{"formula": "rhombohedral Sc2In2AlN5", "sg": "R-3m", "case": "Hf-for-Sc substitution, 1-in-8 replacement", "xc": "r²SCAN", "lattice parameter a [Å]": 3.177, "unit cell dimension c [Å]": 38.72, "average bond length at the dopant site (6 nearest neighbors) [Å]": 2.219, "relative change in mean atomic volume [%]": 0.238}
{"formula": "monoclinic LaCoC", "sg": "P21/c", "case": "(010) slab, 9.3 Å slab", "xc": "LDA", "remark": "doubtful: it includes the strain energy of another functional's geometry", "surface formation energy [J/m²]": 1.55}